{"compound": "Hf2WN", "space_group": "Immm", "method": "r2SCAN", "formation energy [eV/atom]": -0.62}
{"compound": "orthorhombic Cs2P2Sn", "space_group": "Ibam", "method": "r2SCAN", "formation energy [eV/atom]": -0.52}
{"compound": "orthorhombic AlZn3Zr2", "space_group": "Pmm2", "method": "PBEsol", "formation energy [eV/atom]": -0.40}
{"compound": "monoclinic HfO3Pb", "space_group": "Cm", "method": "SevenNet-0 (machine-learned potential)", "formation energy [eV/atom]": -2.61}
{"compound": "tetragonal AuCa3Ir2", "space_group": "P4/mmm", "method": "HSE06", "formation energy [eV/atom]": -0.30}
{"compound": "monoclinic Pt2S4Se2Zr", "space_group": "Cm", "method": "SCAN+rVV10", "formation energy [eV/atom]": -0.91}
{"compound": "thortveitite-type In2O7Si2", "method": "r2SCAN+D4", "formation energy [eV/atom]": -2.59}
{"compound": "tetragonal BaSbSr", "space_group": "P4/nmm", "method": "SOGGA", "formation energy [eV/atom]": -0.79}
{"compound": "L12 CrPd3", "space_group": "Pm-3m", "method": "SevenNet-l3i5 (machine-learned potential)", "remark": "not the ground state", "formation energy [eV/atom]": -0.11}
{"compound": "tetragonal Cu2MoPt3", "space_group": "P4/mmm", "method": "HSE06", "formation energy [eV/atom]": -0.27}
{"compound": "cubic Hf3Sb", "space_group": "Pm-3n", "method": "AM05", "formation energy [eV/atom]": -0.32}
{"compound": "rhombohedral BePb3STe3", "space_group": "R3m", "method": "r2SCAN", "formation energy [eV/atom]": -0.39}
{"compound": "orthorhombic GaInTiZn", "space_group": "Pmmm", "method": "r2SCAN+D3(BJ)-ATM", "formation energy [eV/atom]": -0.28}
{"compound": "tetragonal Cu4Hg", "space_group": "I4/m", "method": "r2SCAN+SOC", "remark": "doubtful: it includes the strain energy of another functional's geometry", "formation energy [eV/atom]": 0.07}
{"compound": "cubic AlCuHfRh", "space_group": "F-43m", "method": "r2SCAN", "formation energy [eV/atom]": -0.68}
{"compound": "tetragonal PPd5Zn", "space_group": "P4/mmm", "method": "PET-OMat-S (machine-learned potential)", "formation energy [eV/atom]": -0.50}